Computed values

compound & space group & theory & remark & photon energy at which the absorption coefficient reaches 1 μm⁻¹ [eV] \\
\hline
tetragonal Ga$_2$TeSe$_2$ & I4$_1$md & r²SCAN with independent particles and HSE06's gap, where absorption reaches 1 per μm & by direct transitions alone, 0.32 eV above the indirect gap & 2.83 \\